crystal  space group  system  theory  result  experiment
FeLi2O8W2  #2  -  r2SCAN+U  density 6.79 g/cm³; energy above competing phases -7 meV/atom  -
chalcopyrite-type zinc silicon diphosphide  -  -  DFT-r2SCAN  density 3.41 g/cm³; energy above competing phases -156 meV/atom; cohesive energy 3.63 eV/atom  density = 3.39 g/cm³ (X-ray)
PbPt2Sc5  #140  no spin  DFT-r2SCAN  formation energy -0.90 eV/atom  -
ordered CdSn0.5Ge0.5As2  #82  -  r2SCAN+rVV10  volume 26.4 Å³/atom  -
C2GaGeV4  #187  -  DFT-r2SCAN  plasma energy in r2SCAN 3.66 eV; resistivity at 300 K of a square wire 8 nm wide in r2SCAN 25.5 μΩ cm; phonon-limited resistivity at 77 K by Ziman's formula in r2SCAN 1.85 μΩ cm; Drude lifetime of the electrons at 300 K in r2SCAN 17.3 fs; rise of the phonon-limited resistivity with temperature at 300 K 0.436 % per K; ratio of the highest to the lowest resistivity by direction in r2SCAN 3.40  -
Sb2TeY3  #164  -  DFT-r2SCAN  net magnetic moment 0.00 μB/atom  -
CuNbO3  #148  -  DFT-r2SCAN  net magnetic moment 0.00 μB/atom  -
Bi2Ir  #58  -  r2SCAN+rVV10  spin polarisation of the current, negative for the minority spin 0.00 %; root-mean-square Fermi velocity 6.50 10⁵ m/s; lowest plasma frequency of any direction 3.39 eV; resistivity times mean free path 21.1 10⁻¹⁶ Ω m²; resistivity times mean free path, along the best axis 16.5 10⁻¹⁶ Ω m²; resistivity times mean free path, along the worst axis 28.1 10⁻¹⁶ Ω m²  -
Ga2P4Sr3  #15  -  AMSET without the carriers' screening of phonons (r2SCAN's bands fitted to HSE06's, with spin-orbit coupling)  mobility of holes at 600 K by AMSET 23 cm²/(V s); peak power factor with holes at 600 K by AMSET 3.9 μW/(cm K²); Seebeck coefficient with 10¹⁹ holes per cm³ at 600 K by AMSET 286 μV/K; peak figure of merit with holes at 600 K for an assumed lattice 0.20; mobility of holes at 600 K by AMSET along the second-best axis 13 cm²/(V s); rate at which polar phonons scatter holes in the pure crystal at 600 K 156.6 per ps  -
Au3Zr5 (001) surface  #123  -  DFT-r2SCAN  work function 4.51 eV  -
AlFe14V (021) surface  #65  -  DFT-r2SCAN  surface energy 2.54 J/m2  -
Gd2S3-type Sc2O3  Pnma  -  DFT-r2SCAN  electronic permittivity by r2SCAN 5.17  Sc2O3 (Ia-3): electronic permittivity = 3.96 (square of refractive index)